DFT results

With dielectric-dependent PBE0, we obtain for the interface between a-Si0.8Dy0.2O1.9 and 4H-SiC (remark: a learned potential made the glass; 4f levels left out) a computed insulator gap of 8.268 eV.
With dielectric-dependent PBE0, we obtain for the interface between a-Zn0.9Ga0.1O0.76N0.19 and GaN (remark: a learned potential made the glass) a computed insulator gap of 2.243 eV.
Calculations on the interface between a-LaO1.29N0.14 and GaN with dielectric-dependent PBE0 (remark: a learned potential made the glass) yield a computed insulator gap of 3.918 eV.
Calculations on amorphous Hf0.8Sc0.2O1.38N0.35 on GaN with dielectric-dependent PBE0 (remark: a learned potential made the glass) yield a computed insulator gap of 4.630 eV.